First-principles data

When the second intermediate in the aqueous cleavage of the Si-O bond of Si(OH)3-OAl(OH)2(H2O) (a cluster model of a silicate of Al) by acid hydrolysis with H3O⁺ (3 further explicit waters, etchant at 1 mol/L, associative path; at this point: adduct) is calculated with ωB97M-V/SMD//B3LYP-D4, the Wiberg bond index (WBI) for the Si-O bond to the departing group is 0.43.
When the first activated complex in the rupture of the Si-O bond of the SiO2 model cluster Si(OH)3-OSi(OSiH3)3 by the combined action of HF and H3O⁺ in aqueous medium (3 further explicit waters, etchant at 1 mol/L, its parts already together, associative path; at this point: Si-F forms and H transfer) is calculated with ωB97M-V/SMD//B3LYP-D4, the Wiberg bond index (WBI) for the Si-O bond to the departing group is 0.68, the q_IAO(central Si) is 1.92 e, the IAO partial charge of the leaving oxygen atom is -1.00 e and the Wiberg bond order of the Si–F bond being formed is 0.24.
We ran ωB97M-V/SMD//B3LYP-D4 on the third transition state in the aqueous cleavage of the Si-O bond of SiF3-OSiH3 (a cluster model of SiO2) by acid hydrolysis with H3O⁺ (4 further explicit waters, etchant at 1 mol/L, associative path; at this point: Si-O breaks) and found that its Wiberg bond index (WBI) for the Si-O bond to the departing group is 0.09, its q_IAO(central Si) is 2.10 e and its IAO partial charge of the leaving oxygen atom is -0.89 e.
We ran ωB97M-V/SMD//B3LYP-D4 on the third transition state in the aqueous cleavage of the Si-O bond of Si(OSiH3)2(OH)-OH (a cluster model of SiO2) by HF with H3PO4 (3 further explicit waters, etchant at 1 mol/L, its parts already together, associative path; at this point: Si-O breaks) and found that its Wiberg bond index (WBI) for the Si-O bond to the departing group is 0.21, its q_IAO(central Si) is 1.95 e and its IAO partial charge of the leaving oxygen atom is -0.74 e.